First-principles data

## MgZn5O6 [P-3m1, #164], -2% uniaxial strain along [11-20]
PBEsol0 results
calculated E_g^dir: 3.439 eV

## Ge5Si [Imm2]
HSE06@PBE results
calculated E_g^dir: 1.129 eV